Calculated properties

AuAlSi$_2$ (C2/m, no. 12) by r2SCAN -> magnetization M 0.00 Bohr magnetons per atom
Sr$_2$Hf$_7$O$_{16}$ (R$\bar{3}$, no. 148) by r2SCAN -> mean linear thermal expansion coefficient at room temperature within the full quasi-harmonic approximation (r2SCAN) 7.1 10⁻⁶/K, r²SCAN fraction of the positive part of CTE(300 K) compensated by modes with γ$_i$ < 0 0.00 %, lowest principal thermal expansivity at room temperature from r²SCAN 6.7 10⁻⁶/K, highest linear thermal expansivity over all directions at room temperature from r2SCAN 7.0 10⁻⁶/K
Ti3Mn3Sn2 (Pn-3m) by r2SCAN -> elastic shear modulus 43 GPa, Young's modulus E 113 GPa
Mo$_2$Se$_5$ (P1, no. 1) by r²SCAN+rVV10 -> E$_{form}$ -0.63 eV/atom
FeTiSnO$_6$ (Cm, no. 8) by r²SCAN+U+rVV10 -> theoretical energy gap 2.39 eV
W$_3$RhP$_2$ (Pmmn, no. 59) by r²SCAN+rVV10 -> E$_{form}$ -0.38 eV/atom
Ga$_2$TeF$_4$ (Pc, no. 7) by r²SCAN+rVV10 -> theoretical density 4.95 g cm⁻³, decomposition energy (negative if stable) 45 meV/atom
Sr$_3$Fe$_4$O$_9$ (Pm, no. 6) by PBEsol -> E$_{form}$ -1.84 eV/atom
Mo$_2$CrB$_2$ (P4/mbm, no. 127), double counting: fixed, kelvin: 600 by PBEsol+DMFT at 600 K with a fixed double counting, paramagnetic -> energy gap from paramagnetic DMFT 0.0 eV, DMFT quasiparticle mass enhancement m*/m$_b$ 1.30, DMFT electronic specific heat coefficient per formula unit 9.7 mJ/(mol K²), largest long-lived local moment along one axis in paramagnetic DMFT 0.40 μ_B, largest DMFT instantaneous local moment m$_{inst}$ along the spin quantisation axis 1.95 μ_B
AlSbSiO$_6$ (P4$_2$nm, no. 102) by r2SCAN -> magnetization M 0.00 Bohr magnetons per atom
CoFe$_2$ScIn$_2$AlO$_{10}$ (R3m, no. 160) by r²SCAN+U -> theoretical density 5.40 g cm⁻³, decomposition energy (negative if stable) 37 meV/atom
CuAuS$_2$ (C2/m, no. 12) by r²SCANh -> theoretical energy gap 0.80 eV
Mg3SbN (P63/mmc) by r2SCAN -> magnetization M 0.03 Bohr magnetons per atom
YCo3Si (R-3m) by r2SCAN -> cell volume per atom 14.0 Å^3/atom
AgRuO(PO$_4$) (C2/c, no. 15) by HSE06+D3 -> theoretical direct band gap 1.95 eV, theoretical density 5.84 g cm⁻³
MgSc$_2$O$_4$ (Cmc2$_1$, no. 36) by r2SCAN -> E$_{form}$ -3.53 eV/atom
In2HfGeTe6 (P-3) by PET-MAD, harmonic, on a structure that the potential relaxed and DFT didn't -> wavenumber of the lowest-lying q = 0 optical phonon computed with an ML potential (negative for an unstable mode) 7 cm^-1, ML-potential frequency of the top Gamma-point phonon excluding the LO shift 283 cm^-1, lowest cell-doubling zone-boundary phonon frequency (MLIP, imaginary modes shown as negative) 4 cm^-1, frequency of the most unstable phonon mode with a machine-learned interatomic potential (negative, or 0 if all modes are stable) 0 cm^-1, maximum phonon frequency (machine-learning potential) 283 cm^-1, MLIP-predicted mean phonon wavenumber 110 cm^-1
MnNb3Se8 (R3m) by r²SCAN+rVV10 -> theoretical energy gap 0.16 eV
Ti2FeRh5B2 (P4/mbm) by r2SCAN -> largest atom-resolved magnetic moment 3.35 μ_B, magnetization 0.35 T, modulus of the electron spin polarization P(E$_F$) 50 %, magnetic energy difference ΔE = E$_{other}$ − E$_{FM}$ (lowest-energy other order) 13 meV per magnetic atom; vs experimental value: saturation moment per atom = 0.23 μB (5 K, at 7 T)
BaV$_3$NS$_4$ (Pmmn, no. 59) by HSE06 -> largest atom-resolved magnetic moment 1.60 μ_B, magnetization 0.00 T, magnetic energy difference ΔE = E$_{other}$ − E$_{FM}$ (lowest-energy other order) -31 meV per magnetic atom
Y$_2$PtO$_5$ (Immm, no. 71) by r2SCAN -> E$_{form}$ -2.44 eV/atom
Sc$_2$VON$_2$ (P3m1, no. 156) by derived from VASP (r²SCAN) and from the RPA on formation and cohesion (on r²SCAN's orbitals) -> shift in formation energy E$_f$ on going from DFT to RPA 0.16 eV/atom
Re3Co (Pm-3n), (100) surface, no spin by PBEsol -> specific surface energy 3.43 J m-2
Y$_3$CuTe$_5$ (Pbam, no. 55) by r2SCAN -> E$_{form}$ -1.36 eV/atom